Formula & Symmetry & Case & Functional & Result \\
\hline
TaNbWRu & F-43m & (110) surface, 9.0 Å film & TASK & N(E) within ~0.2 eV of E$_{F}$ 0.658 states/eV per atom \\
Ga$_{4}$Mn$_{3}$ (10-11) & R-3m & 7.1 Å film & r2SCAN & N(E) within ~0.2 eV of E$_{F}$ 0.471 states/eV per atom; spin polarisation of the electronic states near the Fermi level -25.56 %; largest on-site spin moment 3.824 μ_B \\